compound  space group  system  functional  remark  ΔE_sub [eV]
Ni₂Y₂O₇  Fd3̄m, no. 227  S on the O site (S_O) (next to 2 Ni), 1 in 28  DFT-PBEsol  -  3.34
AlMoW₂  Ama2, no. 40  vanadium on the Mo site, 1 in 8  DFT-r2SCAN  -  -0.19
Ir₈BaP₄  P1̄, no. 2  Te on the P site (Te_P), 1 in 8  r²SCAN+SOC  doubtful: it includes the strain energy of another functional's geometry  2.62
MoW₆Nb  Cmmm, no. 65  Hf on the Nb site (Hf_Nb), 1 in 4  vdW-DF2  doubtful: it includes the strain energy of another functional's geometry  0.25
TaAu5  Amm2  Zr substituting for Ta, 1 in 6  DFT-r2SCAN  -  -1.52
rhombohedral Al₄C₃  R3̄m, no. 166  Sb on the Al site (Sb_Al) (site 1 of 2), 1 in 28  TPSS  doubtful: it includes the strain energy of another functional's geometry  5.28
Cr₂B  I4/mcm, no. 140  Ti on the Cr site (Ti_Cr), 1 in 16  MS-B86bl  doubtful: it includes the strain energy of another functional's geometry  -0.19
Hg4SSe3  Pmn21  Cl substituting for Se (site 1 of 2), 1 in 12  DFT-r2SCAN  -  -0.23